[SCAN+rVV10] Mg6AuBi2 (P-62m) (remark: doubtful: it includes the strain energy of another functional's geometry): heat of formation = -0.43 eV/atom